DFT results

According to r²SCAN ΔSCF on r²SCAN+rVV10 geometries, a C atom (in C3H8ClOSi; bonded to 3 H and C) of the adsorbed product of the step O-Si(nPr)Cl2* + H2O → O-Si(nPr)Cl(OH)* + HCl (earlier: Si(nPr)Cl3 binds at O-H and loses Cl as HCl) on a-SiO2 (4.1 OH/nm²) (surface concentration Γ = 0.69 nm⁻²) (remark: its lab check passed, but had no case like this; one small patch, and a learned potential made the glass; the surface is metastable, as it has a lower form; the product may have lower forms) has a C 1s binding energy (referenced to the vacuum level of the adsorbate-free surface, calibrated to one measured line) of 290.11 eV.